[DFT-PBEsol] monoclinic GaAl3N4 (Cm, no. 8), +1.2% (001) biaxial strain: cell volume per atom = 10.9 Å3/atom
[DFT-PBE] Co3CAs (Cmcm): lattice constant a = 2.992 Å, cell parameter along the b axis = 9.794 Å, c = 7.152 Å
[PBE+D4] low quartz (silica), +2% (0001) biaxial strain: lowest optical-branch frequency at the BZ center (negative for an imaginary mode) = 121.0 1/cm
[DFT-PBEsol] monoclinic zirconium titanate (P2/c, no. 13): lattice constant a = 5.475 Å, cell parameter along the b axis = 5.493 Å, c = 5.754 Å, ρ = 4.409 g cm⁻³, nearest-neighbor distance averaged over all atoms = 1.946 Å, interaxial angle β in the conventional cell = 117.9 °; vs measured: ZrTiO4 (orthorhombic, Pbcn): density = 5.15 g/cm³ (theoretical density from unit cell)
[DFT-PBE] orthorhombic Ca2SrTi3O9 (Amm2, no. 38): calculated band gap = 2.10 eV
[DFT-PBE] CuAu-I-type Ga2SbAs, strained +1.12% in shear between [110] and [001]: E_strain = 0.408 meV per atom, shear stress τ = 0.445 GPa
[PET-OMAD-S (machine-learned potential)] ZrW2MoN4 (P2/m), -3% biaxial strain in the (001) plane, other dimensions held: E_strain = 45.67 meV per atom, average in-plane stress (tensile positive) = -25.37 GPa
[DFT-r2SCAN] rhombohedral potassium chromium disulfide (R-3m, no. 166), FM: calculated band gap = 1.76 eV